Simulation summary

MACE-MPA-0 (machine-learned potential) gives the (010) surface plane of Mg2Zn3S4Se (Cm) (7.8 Å film) a surface energy of 0.4 J/m2.